Relaxed structures from a DFT study of InAs (F-43m); in compression along [110]

They can include metastable forms, forms that only their symmetry keeps from distorting, and reference structures, such as a clean host or a free molecule. Many lattices were held, and may come from another functional.

The crystal (InAs), relaxed in r2SCAN with its compressive strain held at 0.8% and its other strains free:
{"group": "Imm2", "cell": {"a": 4.286, "b": 4.322, "c": 6.134}, "sites": [["As", "2a", 0, 0, 0.7507], ["In", "2b", 0, 0.5, 0.9993]]}

The crystal (InAs), relaxed in r2SCAN with its compressive strain held at 2% and its other strains free:
{"group": "Imm2", "cell": {"a": 4.234, "b": 4.322, "c": 6.174}, "sites": [["As", "2b", 0, 0.5, 0.2483], ["In", "2a", 0, 0, 0.0017]]}

The crystal (InAs), relaxed in r2SCAN with its compressive strain held at 4% and its other strains free:
{"group": "Imm2", "cell": {"a": 4.148, "b": 4.324, "c": 6.237}, "sites": [["As", "2a", 0, 0, 0.2466], ["In", "2b", 0, 0.5, 0.0034]]}

The crystal (InAs), relaxed in r2SCAN with its compressive strain held at 6% and its other strains free:
{"group": "Imm2", "cell": {"a": 4.061, "b": 4.324, "c": 6.3}, "sites": [["As", "2a", 0, 0, 0.245], ["In", "2b", 0, 0.5, 0.005]]}

The crystal (InAs), relaxed in r2SCAN with its compressive strain held at 8% and its other strains free:
{"group": "Imm2", "cell": {"a": 3.975, "b": 4.33, "c": 6.356}, "sites": [["As", "2b", 0, 0.5, 0.757], ["In", "2a", 0, 0, 0.993]]}

The crystal (InAs), relaxed in r2SCAN with its compressive strain held at 10% and its other strains free:
{"group": "Imm2", "cell": {"a": 3.888, "b": 4.336, "c": 6.413}, "sites": [["As", "2b", 0, 0.5, 0.7589], ["In", "2a", 0, 0, 0.9911]]}

The crystal (InAs), relaxed in r2SCAN with its compressive strain held at 12% and its other strains free:
{"group": "Imm2", "cell": {"a": 3.802, "b": 4.344, "c": 6.47}, "sites": [["As", "2b", 0, 0.5, 0.7609], ["In", "2a", 0, 0, 0.9891]]}

The crystal (InAs), relaxed in r2SCAN with its compressive strain held at 14% and its other strains free:
{"group": "Imm2", "cell": {"a": 3.716, "b": 4.357, "c": 6.527}, "sites": [["As", "2a", 0, 0, 0.763], ["In", "2b", 0, 0.5, 0.987]]}

The crystal (InAs), relaxed in r2SCAN with its compressive strain held at 16% and its other strains free:
{"group": "Imm2", "cell": {"a": 3.629, "b": 4.37, "c": 6.59}, "sites": [["As", "2b", 0, 0.5, 0.7651], ["In", "2a", 0, 0, 0.9849]]}

The crystal (InAs), relaxed in r2SCAN with its compressive strain held at 20% and its other strains free:
{"group": "Imm2", "cell": {"a": 3.456, "b": 4.547, "c": 6.663}, "sites": [["As", "2b", 0, 0.5, 0.7738], ["In", "2a", 0, 0, 0.9762]]}

The crystal (InAs), relaxed in r2SCAN with its compressive strain held at 19% and its other strains free:
{"group": "Imm2", "cell": {"a": 3.5, "b": 4.442, "c": 6.695}, "sites": [["As", "2b", 0, 0.5, 0.7697], ["In", "2a", 0, 0, 0.9803]]}

The crystal (InAs), relaxed in r2SCAN with its compressive strain held at 18% and its other strains free:
{"group": "Imm2", "cell": {"a": 3.543, "b": 4.404, "c": 6.662}, "sites": [["As", "2b", 0, 0.5, 0.7678], ["In", "2a", 0, 0, 0.9822]]}

The crystal (InAs), relaxed in PBEsol with its compressive strain held at 0.8% and its other strains free:
{"group": "Imm2", "cell": {"a": 4.269, "b": 4.306, "c": 6.112}, "sites": [["As", "2b", 0, 0.5, 0.7507], ["In", "2a", 0, 0, 0.9993]]}

The crystal (InAs), relaxed in PBEsol with its compressive strain held at 2% and its other strains free:
{"group": "Imm2", "cell": {"a": 4.218, "b": 4.308, "c": 6.151}, "sites": [["As", "2b", 0, 0.5, 0.7518], ["In", "2a", 0, 0, 0.9982]]}

The crystal (InAs), relaxed in PBEsol with its compressive strain held at 4% and its other strains free:
{"group": "Imm2", "cell": {"a": 4.132, "b": 4.308, "c": 6.216}, "sites": [["As", "2a", 0, 0, 0.2465], ["In", "2b", 0, 0.5, 0.0035]]}

The crystal (InAs), relaxed in PBEsol with its compressive strain held at 6% and its other strains free:
{"group": "Imm2", "cell": {"a": 4.046, "b": 4.311, "c": 6.28}, "sites": [["As", "2a", 0, 0, 0.2447], ["In", "2b", 0, 0.5, 0.0053]]}

The crystal (InAs), relaxed in PBEsol with its compressive strain held at 8% and its other strains free:
{"group": "Imm2", "cell": {"a": 3.959, "b": 4.317, "c": 6.338}, "sites": [["As", "2b", 0, 0.5, 0.7572], ["In", "2a", 0, 0, 0.9928]]}

The crystal (InAs), relaxed in PBEsol with its compressive strain held at 10% and its other strains free:
{"group": "Imm2", "cell": {"a": 3.873, "b": 4.324, "c": 6.397}, "sites": [["As", "2b", 0, 0.5, 0.7593], ["In", "2a", 0, 0, 0.9907]]}

The crystal (InAs), relaxed in PBEsol with its compressive strain held at 12% and its other strains free:
{"group": "Imm2", "cell": {"a": 3.787, "b": 4.338, "c": 6.459}, "sites": [["As", "2b", 0, 0.5, 0.7615], ["In", "2a", 0, 0, 0.9885]]}

The crystal (InAs), relaxed in PBEsol with its compressive strain held at 14% and its other strains free:
{"group": "Imm2", "cell": {"a": 3.701, "b": 4.351, "c": 6.528}, "sites": [["As", "2a", 0, 0, 0.7638], ["In", "2b", 0, 0.5, 0.9862]]}

The crystal (InAs), relaxed in PBEsol with its compressive strain held at 16% and its other strains free:
{"group": "Imm2", "cell": {"a": 3.615, "b": 4.373, "c": 6.604}, "sites": [["As", "2a", 0, 0, 0.7662], ["In", "2b", 0, 0.5, 0.9838]]}

The crystal (InAs), relaxed in PBEsol with its compressive strain held at 18% and its other strains free:
{"group": "Imm2", "cell": {"a": 3.529, "b": 4.424, "c": 6.684}, "sites": [["As", "2a", 0, 0, 0.7693], ["In", "2b", 0, 0.5, 0.9807]]}

The crystal (InAs), relaxed in PBEsol with its compressive strain held at 16.56% and its other strains free:
{"group": "Imm2", "cell": {"a": 3.591, "b": 4.387, "c": 6.622}, "sites": [["As", "2b", 0, 0.5, 0.7669], ["In", "2a", 0, 0, 0.9831]]}

The crystal (InAs), relaxed in RPBE with its compressive strain held at 0.8% and its other strains free:
{"group": "Imm2", "cell": {"a": 4.388, "b": 4.423, "c": 6.281}, "sites": [["As", "2b", 0, 0.5, 0.2495], ["In", "2a", 0, 0, 0.0005]]}

The crystal (InAs), relaxed in RPBE with its compressive strain held at 2% and its other strains free:
{"group": "Imm2", "cell": {"a": 4.335, "b": 4.422, "c": 6.319}, "sites": [["As", "2b", 0, 0.5, 0.2486], ["In", "2a", 0, 0, 0.0014]]}

The crystal (InAs), relaxed in RPBE with its compressive strain held at 4% and its other strains free:
{"group": "Imm2", "cell": {"a": 4.246, "b": 4.427, "c": 6.375}, "sites": [["As", "2b", 0, 0.5, 0.7531], ["In", "2a", 0, 0, 0.9969]]}

The crystal (InAs), relaxed in RPBE with its compressive strain held at 6% and its other strains free:
{"group": "Imm2", "cell": {"a": 4.158, "b": 4.43, "c": 6.431}, "sites": [["As", "2b", 0, 0.5, 0.7547], ["In", "2a", 0, 0, 0.9953]]}

The crystal (InAs), relaxed in RPBE with its compressive strain held at 8% and its other strains free:
{"group": "Imm2", "cell": {"a": 4.069, "b": 4.434, "c": 6.493}, "sites": [["As", "2b", 0, 0.5, 0.7566], ["In", "2a", 0, 0, 0.9934]]}

The crystal (InAs), relaxed in RPBE with its compressive strain held at 10% and its other strains free:
{"group": "Imm2", "cell": {"a": 3.981, "b": 4.438, "c": 6.548}, "sites": [["As", "2b", 0, 0.5, 0.7582], ["In", "2a", 0, 0, 0.9918]]}

The crystal (InAs), relaxed in RPBE with its compressive strain held at 12% and its other strains free:
{"group": "Imm2", "cell": {"a": 3.892, "b": 4.449, "c": 6.608}, "sites": [["As", "2b", 0, 0.5, 0.7602], ["In", "2a", 0, 0, 0.9898]]}

The crystal (InAs), relaxed in RPBE with its compressive strain held at 14% and its other strains free:
{"group": "Imm2", "cell": {"a": 3.804, "b": 4.462, "c": 6.676}, "sites": [["As", "2b", 0, 0.5, 0.7625], ["In", "2a", 0, 0, 0.9875]]}

The crystal (InAs), relaxed in RPBE with its compressive strain held at 16% and its other strains free:
{"group": "Imm2", "cell": {"a": 3.715, "b": 4.482, "c": 6.751}, "sites": [["As", "2b", 0, 0.5, 0.765], ["In", "2a", 0, 0, 0.985]]}

The crystal (InAs), relaxed in RPBE with its compressive strain held at 18% and its other strains free:
{"group": "Imm2", "cell": {"a": 3.627, "b": 4.52, "c": 6.854}, "sites": [["As", "2b", 0, 0.5, 0.7676], ["In", "2a", 0, 0, 0.9824]]}

The crystal (InAs), relaxed in RPBE with its compressive strain held at 20% and its other strains free:
{"group": "Imm2", "cell": {"a": 3.538, "b": 4.586, "c": 7.022}, "sites": [["As", "2b", 0, 0.5, 0.7707], ["In", "2a", 0, 0, 0.9793]]}

The crystal (InAs), relaxed in RPBE with its compressive strain held at 17% and its other strains free:
{"group": "Imm2", "cell": {"a": 3.671, "b": 4.501, "c": 6.801}, "sites": [["As", "2b", 0, 0.5, 0.7662], ["In", "2a", 0, 0, 0.9838]]}
